Calculated properties

Within SevenNet-l3i5 (machine-learned potential), tetragonal ordered Hf₀.₅Ti₀.₅Ge₀.₅Si₀.₅O₄ [I4̄m2] (remark: doubtful: the cell and its end members may not have kept one structure) is found to have an enthalpy of mixing ΔH_mix from the I4̄m2 end members HfGeSi₂O₈ and HfGeTi₂O₈ of 64.05 meV/atom.